DFT results

PdTeI₂ in P2₁/m by rev-vdW-DF2 => density of states within about 0.4 eV of the Fermi level 0.230 states/eV per atom
Fe13Ge3 in Pm-3m by MS-PBEl => density of states within about 0.4 eV of the Fermi level 0.755 states/eV per atom, spin polarisation near the Fermi level -33.91 %, largest spin moment on one atom 2.643 μB
PtCu₃Al in R3m by HISS => density of states within about 0.4 eV of the Fermi level 0.303 states/eV per atom
HfNbSn₂S₈, neutral hafnium antisite on the tin site (site 1 of 2) in a sheet, cell size N_atoms = 36 by r2SCAN+D3(BJ)-ATM => density of states within about 0.4 eV of the Fermi level 0.267 states/eV per atom
LaZnSi in I41md, neutral Si vacancy, 30-atom cell by r2SCAN meta-GGA => density of states within about 0.4 eV of the Fermi level 0.599 states/eV per atom
Ta₄Pt in I4/m, neutral vacant platinum site, cell size N_atoms = 25 by DFT (PBEsol) => density of states within about 0.4 eV of the Fermi level 0.814 states/eV per atom
InGa₂BAs₄ in R3m by r2SCAN+SOC => density of states within about 0.4 eV of the Fermi level 0.034 states/eV per atom
Ti₃Pd₅ in P4/mmm, substitutional cadmium impurity at the palladium site (next to 5 Pd and 5 Ti), Cd doping level: 5% by HSE06 hybrid DFT => density of states within about 0.4 eV of the Fermi level 0.463 states/eV per atom
Sc2TeS in P63/mmc by v2-sregTM => density of states within about 0.4 eV of the Fermi level 0.410 states/eV per atom
MnNiSe₃ in R-3 by optB88-vdW (remark: not the ground state) => density of states within about 0.4 eV of the Fermi level 0.785 states/eV per atom, spin polarisation near the Fermi level -27.51 %, largest spin moment on one atom 2.224 μB
Ti₃Sn in Pm-3m, substitutional cadmium impurity at the tin site, sublattice concentration 1/8 by BEEF-vdW => density of states within about 0.4 eV of the Fermi level 1.519 states/eV per atom
La₃TiPd₁₂ in P4/mmm by r2SCAN+SOC => density of states within about 0.4 eV of the Fermi level 0.272 states/eV per atom
Ti₃PdAl₂ in Cmmm, substitutional indium impurity at the palladium site, sublattice concentration 1/6 by r2SCAN+SOC => density of states within about 0.4 eV of the Fermi level 0.927 states/eV per atom
TaTiCu3Ga in Amm2 by v2-sregTM => density of states within about 0.4 eV of the Fermi level 0.922 states/eV per atom
PtAu11Zn4 in R3m by DFT-LDA (remark: doubtful) => density of states within about 0.4 eV of the Fermi level 0.349 states/eV per atom
Hf3B2 in P4/mbm by r2SCAN meta-GGA => density of states within about 0.4 eV of the Fermi level 0.783 states/eV per atom